We ran ωB97X-D3(BJ) on gaseous AlH3(NCMe)⁺ (doublet, cation of: (acetonitrile)trihydridoaluminium) and found that its widest angle at aluminum between Al–H and Al–N bonds is 115 deg.